Simulation summary

yttrium iridium gallium germanide Y₂Ir₄GaGe₃ [P-4m2], neutral Ge vacancy (4-fold site), 30-atom supercell, referenced to the pure elements / DFT (PBEsol) / ΔEf: 1.5 eV
BaCoS₂O₈ [R-3], neutral Co vacancy, 48-atom supercell, referenced to the pure elements / HSE06 hybrid DFT (remark: doubtful: it includes the strain energy of another functional's geometry) / ΔEf: 7.7 eV
lanthanum molybdenum oxide La₃MoO₆ [R-3], neutral Cu interstitial, 40-atom supercell, referenced to the pure elements / HSE06 hybrid DFT (remark: not the ground state; doubtful: two programs disagree under PBEsol) / ΔEf: 3.6 eV
hafnium titanium germanide HfTiGe [P31m], neutral Ge vacancy (next to 6 Hf and 3 Ti), 27-atom supercell, referenced to the pure elements / DFT (PBEsol) / ΔEf: 4.3 eV